Calculated properties

formula  space group  system  theory  remark  result
reaction CH₃CH(CH₃)OH* → CH₃CH(CH₃)O* + H* on Ir(111) precovered with 1.9 hfac per nm²  -  1.61 nm² cell, hfac: hexafluoroacetylacetonate  harmonic transition-state theory on rev-vdW-DF2  this method missed its lab check on clean surfaces' barriers; may be too fast, as any rise to the separated fragments isn't counted  log10 of the forward rate coefficient in s⁻¹ at 200 °C 6.2; log10 of the forward rate coefficient in s⁻¹ at 300 °C 7.4; log10 of the forward rate coefficient in s⁻¹ at 400 °C 8.3
HBr-induced splitting of AlCl₂(H₂O)-AsH₂ (AlAs model cluster) at its Al–As bond under aqueous conditions  -  with 3 extra waters treated explicitly, 1 mol L⁻¹ preassembled etchant, direct pathway involving no adduct  r2SCAN-D4/SMD//B3LYP-D4  this method missed its lab check; the change with temperature is unreliable; another path, with a much lower barrier, may be taken instead; the metal has fewer neighbors than in many solids, so may react far more easily than its film; the metal may hold too few waters; ωB97M-V's barriers on metals are below measured ones  log10 of the reaction rate per bond in 1/s from the Eyring equation at 80 °C with the preassociated etchant complex at 1 M 7.2
hydroxylated monoclinic ZrO2(001), with 7.5 bridging OH per nm²  -  N atom (in C9H17N2Zr; bonded to 2 C and Zr, and to Zr of the surface) of the adsorbed product of the step O-H* + ZrCp(NMe2)3 → O-Zr(C5H5)(NMe2)2* + HNMe2, coverage 0.93 per nm²  r2SCAN ΔSCF on r2SCAN+rVV10 geometries  not checked against measurements; the product may have lower forms  ΔE_B(N 1s) referenced to the mean of 3 N atoms bonded to 2 C and Zr in gas-phase CpZr(NMe2)3 0.03 eV; initial-state part of the N 1s shift (relative to N bonded to 2 C and Zr in gaseous ZrCp(NMe2)3, a mean over 3 such atoms) 1.01 eV; final-state (screening) part of the N 1s shift (relative to N bonded to 2 C and Zr in gaseous ZrCp(NMe2)3, a mean over 3 such atoms) -0.98 eV
beta-Ga₂O₃  -  Co substitutional on Ga, Ga site in a shell of 6 O, mean radius 2.00 Å, charge states +1 and 0 with net moments of 1 μB and 0 μB respectively  r²SCAN  the spin is unsure; a lower electronic state was found; this method missed its lab check  charge-state transition level (+/0) referenced to the VBM 0.64 eV; charge-state transition level (+/0) under the CBM 2.38 eV
borosilicate glass with four B to 15 Si (modelled as Si30B8O72)  -  one He atom, at one cell's lowest site, centred 2.92 Å from the nearest atom of the undisturbed glass, closest contact He to O 2.93 Å  PBE0-D3(BJ) on r2SCAN+rVV10 geometries  not checked against measurements; the glass is a bond-switching model  incorporation energy relative to the isolated gas species (negative if bound) -0.04 eV
reaction Ru(EtCp)(dmpd)* → Ru(dmpd)* + (EtCp)* on Ru(10-15) precovered with 5.9 O per nm²  -  1.69 nm² cell, dmpd: 2,4-dimethylpentadienyl  r2SCAN+rVV10//rev-vdW-DF2  the same calculation in rev-vdW-DF2 missed its lab check on clean surfaces' barriers; the barrier may be far too high, as the path may not begin at the reactant's lowest pose; the layer rearranges into a higher form than its reference, and a lower one may exist; the search may have missed a lower arrangement of the layer; the clean surface's value is doubtful  difference in gas-referenced transition-state energy between the covered and clean surfaces (covered − clean) 3.81 eV
Al₇BN₈  Cm  Ni substitutional on B, ordered alloy  r²SCAN  -  Ni local moment for q = -1 (PAW sphere) 1.57 Bohr magnetons; Ni local moment for q = -2 (PAW sphere) 0.93 Bohr magnetons
gaseous Pt(CH3O)F5  -  -  ωB97M-V//ωB97X-D3(BJ)  the singlet is spin-contaminated, so the true gap may be twice this; a species has a lower, rearranged form; strong spin-orbit coupling is left out  singlet–triplet gap (E_S − E_T) 2.7 kJ/mol
BN  -  knocked-on boron atom, h-BN structure, bonded to 3 N, 192-atom cell, 0 K, r2SCAN+rVV10 lattice parameters, PKA direction [-1 0.31 0.69 0.57] in four-index notation, 47° off-bond, 0.8 Å impact parameter on the N atom 4.0 Å ahead, individual trajectory, recoil energy 42.8 eV  RPBE on r2SCAN geometries  not checked against measurements  trajectory's peak potential energy above that of the defect-free crystal 32.57 eV
bare Co(0001)  -  Cl atom (bonded to 3 Co of the surface) of the adsorbed product of the step MoO2Cl2 → MoO2Cl* + Cl*, coverage 1.19 per nm²  r2SCAN on r2SCAN+rVV10 geometries  the product may have lower forms  Bader atomic charge q(Cl) in the electronic ground state -0.54 e; Bader atomic charge q(Cl) in the core-hole final state, hole charge counted -0.04 e; extra electrons in the adsorbate's Bader volumes with the core hole relative to the ground state (overestimate of charge transfer) 0.57
the reaction ZrHF3* + H* → ZrF3* + H2* on Al-terminated D023-ZrAl3(110)  -  -  harmonic transition-state theory on r2SCAN+rVV10//rev-vdW-DF2  the same calculation in rev-vdW-DF2 missed its lab check on barriers; the saddle is mainly another motion than the bond's breaking  common logarithm of the rate constant of the forward reaction in s⁻¹ per site, at 200 °C and unit coverages -1.3; common logarithm of the rate constant of the forward reaction in s⁻¹ per site, at 300 °C and unit coverages 1.6; common logarithm of the rate constant of the forward reaction in s⁻¹ per site, at 400 °C and unit coverages 3.6; log10 of the backward rate constant in site⁻¹ s⁻¹ at 300 °C and unit coverages 7.8
saddle-point configuration for an inward O hop at the (Co,Si)-terminated CoSi₂(110) surface  -  O coverage 1.2 atoms/nm², between the most stable subsurface sites at depths of up to 2.15 Å and 2.15–4.3 Å  rev-vdW-DF2  -  lower transverse-mode frequency of oxygen in the rigid-lattice approximation 382 cm⁻¹; frozen-host vibration frequency of the oxygen atom for the harder of its two modes transverse to the path 662 cm⁻¹
pristine W(110)  -  surface W atom (bonded to 10 W, and to Al of the adsorbate; level with the adsorbate-free surface's top heavy atom; W-W 2.69 to 3.17 Å, W-adsorbate Al 3.14 Å) beside the adsorbed product of the step AlCl3 → AlCl2* + Cl*, adsorbed at an areal density of 0.88/nm²  RPBE ΔSCF on r2SCAN+rVV10 geometries  its lab check passed, but had no case like this; the product may have lower forms  W 4f7/2 binding energy (referenced to the Fermi level, calibrated to one measured line) 31.22 eV; tungsten 4f7/2 core-electron binding energy shift (ΔCEBE) from the same level in the substrate -0.17 eV
shorted capacitor with a tetragonal BaTiO₃ (001) ferroelectric layer (P4mm) on SrRuO₃(001) with SrO termination and under Pt(001)  -  17 cation planes thick, ending in TiO2, cubic perovskite SrRuO3 and fcc Pt strained to fit the film, abrupt single-domain model, polarized away from the top interface, reached by spontaneous reversal from the opposite polarity, planes counted from the interface that the polarization points away from  r2SCAN+rVV10  not checked against measurements  average Bader charge of the cations in cation plane 7 2.29 e; average Bader charge of the cations in cation plane 8 1.56 e; average Bader charge of the cations in cation plane 9 2.29 e; average Bader charge of the cations in cation plane 10 1.56 e; average Bader charge of the cations in cation plane 11 2.29 e; average Bader charge of the cations in cation plane 12 1.56 e
hydroxylated monoclinic HfO₂(1̄11) with 2.3 terminal OH and 2.3 bridging OH per nm², after 4.6 exchanges per nm² of OH for Cl  -  one impact of a neutral 25 eV Ar atom, impinging normally, impact parameters 0.71 Å (Cl, 1.5 Å above the top) and 0.86 Å (Hf, 0.8 Å below the top), slab 0 K, at the peak-force instant for the projectile  r2SCAN+rVV10 on r2SCAN geometries  not checked against measurements; one trajectory, not a mean  potential energy with respect to the substrate at rest and the projectile at infinite separation 10.08 eV
low quartz (SiO₂)  -  interstitial Na paired with a Hf substitutional on Si, charge 0, spin 1/2, about C1 symmetry, nucleus: O with 1 Si at 1.58 Å, 1 Hf at 2.01 Å and 1 Na at 2.12 Å, 2.01 Å from the atom with the most spin  DD-PBE0 on HSE06 geometries  this charge is never the stable one  isotropic ¹⁷O HFCC -32.5 MHz; anisotropic part b of the ¹⁷O hyperfine interaction (A∥ = a_iso + 2b) -2.57 MHz; ¹⁷O quadrupolar coupling constant C_Q -3.53 MHz; Voronoi atomic spin population ρ 0.046 electrons
wet-etch cleavage of the Si-C bond of SiF₃-C₆H₅ by F⁻ in water (cluster stand-in for an as-deposited or plasma-exposed low-k film)  -  3 extra explicit H2O, [etchant] = 1 M, associative pathway  ωB97M-V/C-PCM//B3LYP-D4  this method missed its lab check; no saddle was found, so a constrained structure stands in for it  ΔG‡(TS1) vs. separated reactants (Si–F formation, 25 °C) 39.6 kJ/mol
dissociation of adsorbed Mo(CO)3 into adsorbed Mo(CO)2 and CO on the Si-terminated Mo5Si3(110) surface  -  -  optB88-vdW//rev-vdW-DF2  the same calculation in rev-vdW-DF2 missed its lab check; the saddle has no imaginary mode on a rigid slab; the barrier may be too low, as DFT didn't follow the whole path  transition-state energy relative to the adsorbed reactant 1.59 eV
Ge(111) whose top-layer Ge atoms each carry one F  -  etch step (*Ge)GeF3 + Cl2(g) → *GeCl + GeClF3(g) (Cl2 breaking the last Ge-Ge back bond; once the site has reacted with 2 F2), lateral cell area of 1.25 nm²  ωB97M-V//r2SCAN+rVV10  not checked against measurements; an adsorbed atom starts beneath the surface  ΔE_rxn (separated reactants → separated products) -2.31 eV
gaseous Si5H12  -  name: neopentasilane  binary-encounter-Bethe (BEB) theory on G0W0 levels//ωB97X-D3(BJ)  this method missed its lab check  peak total electron-impact ionisation cross-section 22.9 Å²
Ru in place of an interfacial Sc atom in the Al₃Sc(111)/Ti(0001) coincidence cell  -  Γ = 1/0.87 atoms/nm², 1:4 interface supercell, twisted by 0°, Ti lattice strained -1.6% and -1.6%  GGA-PBEsol  the same calculation in r2SCAN missed its lab check; an idealized interface, with no sites tried inside the Ti; the conductor would break within itself first  Rice-Wang change in work of separation per solute atom, solute on the Al₃Sc fracture surface (negative if embrittling) 0.25 eV
SiGe (F-43m) with Mg on 3.12% of the Si sites (7.3×10²⁰ cm⁻³)  -  ordered alloy, periodic array of neutral dopants, at the undoped r2SCAN lattice, no spin-orbit coupling  TASK on r2SCAN geometries  the same calculation in HSE06 missed its lab check  optical m* (undoped host, RBA, same hole density p) 0.321 mₑ; unscreened plasma frequency ħω_p (rigid-band model of the undoped host, same hole density) 2.51 eV
SiC  P6₃mc  knocked-on carbon atom, 4H stacking, 192-atom box at 0 K, recoil from one of the crystallographically distinct sites, bound to 4 silicon atoms, knock-on direction tilted about 3° from [101̄0] and 59° from aiming at a bonded neighbour, with the Si atom 3.5 Å ahead lying 0.7 Å off the recoil line  r2SCAN molecular dynamics  not checked against measurements; from the kinematics of one head-on collision with a free atom  minimum incident H ion energy to transfer the threshold displacement energy (any surviving defect) 109 eV; minimum incident He ion energy to transfer the threshold displacement energy (any surviving defect) 41.5 eV; minimum incident B ion energy to transfer the threshold displacement energy (any surviving defect) 31.2 eV; minimum incident F ion energy to transfer the threshold displacement energy (any surviving defect) 32.8 eV; minimum incident Ar ion energy to transfer the threshold displacement energy (any surviving defect) 43.7 eV; minimum incident As ion energy to transfer the threshold displacement energy (any surviving defect) 65.3 eV
quartz-type GeO₂  -  N substitutional on O paired with an Al substitutional on Ge, charge +1, C1 symmetry, local vibrational mode: the 3rd highest of 5 found about its light atoms, in a phonon gap  r²SCAN  its lab check passed, but had no case like this  harmonic wavenumber 418 cm⁻¹; harmonic frequency ω with nitrogen-15 substituted for the defect's nitrogen-14 atom 415 cm⁻¹